DFT results

| Formula | System | Functional | Remark | Result |
|---|---|---|---|---|
| elementary step HCOO* + * → HCO* + O* on Rh(100) | - | harmonic transition-state theory on rev-vdW-DF2 | this method missed its lab check on barriers | log10 of the forward rate coefficient in s⁻¹ at 200 °C 3.3; log10 of the forward rate coefficient in s⁻¹ at 300 °C 4.8; log10 of the forward rate coefficient in s⁻¹ at 400 °C 5.9; base-10 logarithm of the per-site reverse rate constant in s⁻¹ at 300 °C and unit coverages 4.4 |
| Co(CH2CHCH2)(CO)3(ads) → Co(CH2CHCH)(CO)3(ads) + H(ads) on CoSi2(111) (Si termination, Si precoverage 16.1 nm⁻²) | supercell area of 1.49 nm² | harmonic transition-state theory on RPBE//rev-vdW-DF2 | the barrier may be too low, as DFT didn't follow the whole path; may be too fast, as any rise to the separated fragments isn't counted | log10 of the forward rate coefficient in s⁻¹ at 200 °C 6.4; log10 of the forward rate coefficient in s⁻¹ at 300 °C 7.5; log10 of the forward rate coefficient in s⁻¹ at 400 °C 8.4; log10 of the reactive sticking coefficient at 300 °C -10.7 |
| surface step CCHCHCHCC* + O* → CCCHCHCC* + OH* on the (100) face of iridium | - | harmonic transition-state theory on rev-vdW-DF2 | this method missed its lab check on barriers | log10 of the forward rate constant in site⁻¹ s⁻¹ at 200 °C and unit coverages -2.3; log10 of the forward rate constant in site⁻¹ s⁻¹ at 300 °C and unit coverages 0.5; log10 of the forward rate constant in site⁻¹ s⁻¹ at 400 °C and unit coverages 2.5; base-10 logarithm of the per-site reverse rate constant in s⁻¹ at 300 °C and unit coverages -2.6 |
| reaction Ti(N(CH3)2)3(Cp)* → Ti(CH3NCH2)(N(CH3)2)2(Cp)* + H* on N/Ti-terminated TiN(100) | - | harmonic transition-state theory on optB88-vdW//rev-vdW-DF2 | the same calculation in rev-vdW-DF2 missed its lab check on barriers; the barrier may be too low, as DFT didn't follow the whole path | log10 of the forward rate coefficient in s⁻¹ at 200 °C 3.7; log10 of the forward rate coefficient in s⁻¹ at 300 °C 5.2; log10 of the forward rate coefficient in s⁻¹ at 400 °C 6.3; base-10 logarithm of the per-site reverse rate constant in s⁻¹ at 300 °C and unit coverages 1.9; log10 of the reactive sticking coefficient at 300 °C -5.4 |
| reaction MoCp(CO)2(NO)* → Mo(CO)2(NO)* + (Cp)* on Mo(110) precovered with 4.6 NH per nm² | supercell area of 1.75 nm² | harmonic transition-state theory on rev-vdW-DF2 | this method missed its lab check on clean surfaces' barriers; an adsorbed state may be short-lived; the barrier may be far too high, as the path may not begin at the reactant's lowest pose; DFT didn't follow the whole path; may be too fast, as any rise to the separated fragments isn't counted | log10 of the forward rate coefficient in s⁻¹ at 200 °C -13.1; log10 of the forward rate coefficient in s⁻¹ at 300 °C -8.4; log10 of the forward rate coefficient in s⁻¹ at 400 °C -5.1 |
| the reaction CH3CNCH2* → CH3C* + CH2N* on Al/Cu-terminated θ-CuAl2(101) | - | harmonic transition-state theory on rev-vdW-DF2 | this method missed its lab check on barriers | log10 of the forward rate coefficient in s⁻¹ at 200 °C -0.8; log10 of the forward rate coefficient in s⁻¹ at 300 °C 1.6; log10 of the forward rate coefficient in s⁻¹ at 400 °C 3.4 |
| NiN* + * → Ni* + N* on Al-terminated NiAl(100), with * a surface site | - | harmonic transition-state theory on optB88-vdW//rev-vdW-DF2 | the same calculation in rev-vdW-DF2 missed its lab check on barriers | log10 of the forward rate coefficient in s⁻¹ at 200 °C 10.7; log10 of the forward rate coefficient in s⁻¹ at 300 °C 11.0; log10 of the forward rate coefficient in s⁻¹ at 400 °C 11.3; base-10 logarithm of the per-site reverse rate constant in s⁻¹ at 300 °C and unit coverages 2.3 |
| reaction HfBr2* + H* → HfBr* + HBr* on the Hf/N-terminated HfN(100) surface | - | harmonic transition-state theory on r²SCAN+rVV10//rev-vdW-DF2 | the same calculation in rev-vdW-DF2 missed its lab check on barriers; a lower path, on which other bonds change too, may exist; freeing the products takes more than this barrier; a reactant or product has no intact minimum | log10 of the forward rate constant in site⁻¹ s⁻¹ at 200 °C and unit coverages -26.6; log10 of the forward rate constant in site⁻¹ s⁻¹ at 300 °C and unit coverages -19.6; log10 of the forward rate constant in site⁻¹ s⁻¹ at 400 °C and unit coverages -14.7 |
| reaction RuO(cymene)* → RuO* + cymene* on Ru(10-15) | cymene: p-cymene | harmonic transition-state theory on optB88-vdW//rev-vdW-DF2 | the same calculation in rev-vdW-DF2 missed its lab check on barriers; a bond is so stretched that an adsorbate may be little more than its pieces | log10 of the forward rate coefficient in s⁻¹ at 200 °C 10.9; log10 of the forward rate coefficient in s⁻¹ at 300 °C 11.2; log10 of the forward rate coefficient in s⁻¹ at 400 °C 11.4 |
| CH3OH* → CH3O* + H* on Al/Ru-terminated RuAl(110) | - | harmonic transition-state theory on RPBE//rev-vdW-DF2 | - | log10 of the forward rate coefficient in s⁻¹ at 200 °C 8.2; log10 of the forward rate coefficient in s⁻¹ at 300 °C 9.1; log10 of the forward rate coefficient in s⁻¹ at 400 °C 9.8; base-10 logarithm of the per-site reverse rate constant in s⁻¹ at 300 °C and unit coverages 2.6; log10 of the reactive sticking coefficient at 300 °C -6.0 |
| reaction Al(CH3CH(CH2)CH3)Cl* → AlCl* + CH3CH(CH2)CH3* on Al/Cu-terminated η2-CuAl(001) (axes b < c < a) | - | harmonic transition-state theory on optB88-vdW//rev-vdW-DF2 | the same calculation in rev-vdW-DF2 missed its lab check on barriers; the saddle has no imaginary mode on a rigid slab | log10 of the forward rate coefficient in s⁻¹ at 200 °C 6.7; log10 of the forward rate coefficient in s⁻¹ at 300 °C 7.7; log10 of the forward rate coefficient in s⁻¹ at 400 °C 8.5; base-10 logarithm of the per-site reverse rate constant in s⁻¹ at 300 °C and unit coverages 7.4 |
| dissociation of adsorbed NbF5 into adsorbed NbF4 and F on the I-covered, Si-terminated NbSi2(10-12) surface (5.2 I nm⁻²) | supercell area of 1.53 nm² | harmonic transition-state theory on RPBE//rev-vdW-DF2 | the saddle is mainly another motion than the bond's breaking; may be too fast, as any rise to the separated fragments isn't counted; the reactant is unbound in this method, so this means little | log10 of the forward rate coefficient in s⁻¹ at 200 °C 10.5; log10 of the forward rate coefficient in s⁻¹ at 300 °C 10.8; log10 of the forward rate coefficient in s⁻¹ at 400 °C 11.0 |
| surface reaction AlH3(ads) + NiCl2(ads) → AlH3Cl(ads) + NiCl(ads) on Al-terminated Ni2Al3(10-11) | - | harmonic transition-state theory on rev-vdW-DF2 | this method missed its lab check on barriers | log10 of the forward rate constant in site⁻¹ s⁻¹ at 200 °C and unit coverages 6.9; log10 of the forward rate constant in site⁻¹ s⁻¹ at 300 °C and unit coverages 8.0; log10 of the forward rate constant in site⁻¹ s⁻¹ at 400 °C and unit coverages 8.7; base-10 logarithm of the per-site reverse rate constant in s⁻¹ at 300 °C and unit coverages 8.0 |
| SiH2C(CH3)(NCH3)2* dissociation to SiHC(CH3)(NCH3)2* and H* on NiSi(010) with mixed Ni/Si termination (indexed with b < a < c) | - | harmonic transition-state theory on RPBE//rev-vdW-DF2 | - | log10 of the forward rate coefficient in s⁻¹ at 200 °C 9.1; log10 of the forward rate coefficient in s⁻¹ at 300 °C 9.9; log10 of the forward rate coefficient in s⁻¹ at 400 °C 10.5; base-10 logarithm of the per-site reverse rate constant in s⁻¹ at 300 °C and unit coverages 8.2 |
| reaction Ta(NH2)(Cp)* → Ta(NH2)* + (Cp)* on N-terminated ε-TaN(10-11) | - | harmonic transition-state theory on RPBE//rev-vdW-DF2 | the saddle has no imaginary mode on a rigid slab; the surface itself rearranges | log10 of the forward rate coefficient in s⁻¹ at 200 °C -10.9; log10 of the forward rate coefficient in s⁻¹ at 300 °C -6.7; log10 of the forward rate coefficient in s⁻¹ at 400 °C -3.7; base-10 logarithm of the per-site reverse rate constant in s⁻¹ at 300 °C and unit coverages 3.5 |
| Ni(CH2CHCH2)2* → Ni(CH2CHCH2)* + CH2CHCH2* on Ni-precovered, Si-terminated NiSi2(111) (15.6 Ni/nm²) | supercell area of 1.15 nm² | harmonic transition-state theory on r²SCAN+rVV10//rev-vdW-DF2 | the same calculation in rev-vdW-DF2 missed its lab check on clean surfaces' barriers; an adsorbed state may be short-lived; an earlier saddle may be higher | log10 of the forward rate coefficient in s⁻¹ at 200 °C 12.1; log10 of the forward rate coefficient in s⁻¹ at 300 °C 12.2; log10 of the forward rate coefficient in s⁻¹ at 400 °C 12.4 |
| surface reaction CH4* → CH3* + H* on IrAl (110), Al/Ir-terminated, carrying 7.8 CH3 per nm² beforehand | supercell area of 1.02 nm² | harmonic transition-state theory on optB88-vdW//rev-vdW-DF2 | the same calculation in rev-vdW-DF2 missed its lab check on clean surfaces' barriers; the barrier may be too high, as the path starts above the reactants' lowest state | log10 of the forward rate coefficient in s⁻¹ at 200 °C -11.9; log10 of the forward rate coefficient in s⁻¹ at 300 °C -8.2; log10 of the forward rate coefficient in s⁻¹ at 400 °C -5.6; base-10 logarithm of the per-site reverse rate constant in s⁻¹ at 300 °C and unit coverages 8.2; log10(sr) at 300 °C, with sr the reactive sticking coefficient without blocking by the layer -19.4 |
| dissociation step *N2 → 2 *N on the (0001) facet of Ti5Si3 terminated by both Si and Ti | - | harmonic transition-state theory on RPBE//rev-vdW-DF2 | the program warned about an electronic state | log10 of the forward rate coefficient in s⁻¹ at 200 °C 5.6; log10 of the forward rate coefficient in s⁻¹ at 300 °C 6.9; log10 of the forward rate coefficient in s⁻¹ at 400 °C 7.9; log10 of the reactive sticking coefficient at 300 °C 0.0 |
| reaction ZrF* + H* → Zr* + HF* on Al-terminated D023-ZrAl3(110) | - | harmonic transition-state theory on r²SCAN+rVV10//rev-vdW-DF2 | the same calculation in rev-vdW-DF2 missed its lab check on barriers; the saddle is only one stage's, and another may be higher; DFT didn't follow the whole path | log10 of the forward rate constant in site⁻¹ s⁻¹ at 200 °C and unit coverages -16.5; log10 of the forward rate constant in site⁻¹ s⁻¹ at 300 °C and unit coverages -11.3; log10 of the forward rate constant in site⁻¹ s⁻¹ at 400 °C and unit coverages -7.7; base-10 logarithm of the per-site reverse rate constant in s⁻¹ at 300 °C and unit coverages 12.4 |
| hydrogen loss from adsorbed SiH2OCH(CH3)2 (SiH2OCH(CH3)2* → SiHOCH(CH3)2* + H*) on the Si/Ti-terminated C54-TiSi2(131) slab with bulk axes a < b < c | - | harmonic transition-state theory on r²SCAN+rVV10//rev-vdW-DF2 | the same calculation in rev-vdW-DF2 missed its lab check on barriers | log10 of the forward rate coefficient in s⁻¹ at 200 °C 5.8; log10 of the forward rate coefficient in s⁻¹ at 300 °C 7.2; log10 of the forward rate coefficient in s⁻¹ at 400 °C 8.2; base-10 logarithm of the per-site reverse rate constant in s⁻¹ at 300 °C and unit coverages 7.6 |
| the reaction Co(iPr-amd)2* → Co(CH3CH(CH3)NC(CH3)NC(CH3)CH3)(iPr-amd)* + H* on Co/Si-terminated CoSi(100) precovered with 5.1 Cl per nm² | 1.56 nm² cell, iPr-amd: N,N'-diisopropylacetamidinate | harmonic transition-state theory on RPBE//rev-vdW-DF2 | includes a transfer of charge that depends on the cell, and is probably overstated; may be too fast, as any rise to the separated fragments isn't counted; may be bound too weakly, as this method favours another spin | log10 of the forward rate coefficient in s⁻¹ at 200 °C -11.1; log10 of the forward rate coefficient in s⁻¹ at 300 °C -7.2; log10 of the forward rate coefficient in s⁻¹ at 400 °C -4.4 |
| SiH2Br(ads) → SiH2(ads) + Br(ads) on HfSi(210) (Si termination, b < c < a setting) | - | harmonic transition-state theory on RPBE//rev-vdW-DF2 | - | log10 of the forward rate coefficient in s⁻¹ at 200 °C 8.7; log10 of the forward rate coefficient in s⁻¹ at 300 °C 9.4; log10 of the forward rate coefficient in s⁻¹ at 400 °C 9.8; base-10 logarithm of the per-site reverse rate constant in s⁻¹ at 300 °C and unit coverages 5.8 |